Crystal, System, Theory, Remark, Smallest-magnitude principal component of A(²⁷Al) [MHz], ²⁷Al principal hyperfine constant A_ii (middle in magnitude) [MHz], Aluminum-27 A-tensor principal value with the largest magnitude [MHz]
wurtzite AlN, "O_N–O_N, charge +1, spin 1/2, about Cs symmetry, nucleus: Al with 2 N at 1.88 to 1.91 Å and 2 O at 1.99 to 2.00 Å, with the most spin", HSE, this charge is never the stable one; the isotropic part lacks core polarization, 409, 412, 475
alpha-Al2O3, "Cl_O–Cl_O, charge +1, spin 1/2, about C1 symmetry, nucleus: Al with 6 O at 1.93 to 2.01 Å, 2.63 Å from the atom with the most spin", HSE, this charge is never the stable one; the isotropic part lacks core polarization, 224, 224, 272